DFT results

| Compound | Space group | Case | Method | Result |
|---|---|---|---|---|
| orthorhombic InGaAsSb | No. 25 | - | PBE+D3(BJ) | formation energy -0.1 eV/atom |
| alpha-B | R-3m | +1.5% uniaxial strain along [1-100], other dimensions held | r2SCAN meta-GGA | lowest optical phonon at the zone centre (negative if imaginary) 484.5 cm⁻¹ |
| rhombohedral Na$_{2}$Mn$_{3}$BiO$_{8}$ | No. 166 | - | PBE+U | largest spin moment on one atom 3.940 μB |
| orthorhombic CuAlAsBr | No. 24 | - | DFT-LDA | hole mass (harmonic mean over directions) 0.707 m_e |
| orthorhombic Ge$_{3}$Si$_{5}$ | No. 38 | - | r2SCAN meta-GGA | lowest optical phonon at the zone centre (negative if imaginary) 84.33 cm⁻¹ |
| tetragonal Hg$_{2}$SnSe$_{2}$Te | No. 139 | in the Pb$_{2}$SnSe$_{2}$Te lattice | GGA-PBE | theoretical band gap 0.0 eV |
| ScGaAlN3 | I4mm | - | GGA-PBEsol | theoretical smallest direct gap 0.749 eV |
| Ga6As3PSb2 | P1 | +3% biaxial strain in the (001) plane | GGA-PBEsol | longest distance from As to its first shell of neighbours 2.539 Å; strain normal to the (001) plane -1.335 % |